DFT results

compound & space group & theory & shortest nearest-neighbor distance [Å] \\
\hline
MgSnO3 & C2/m, monoclinic & DFT (PBEsol) & 1.923 \\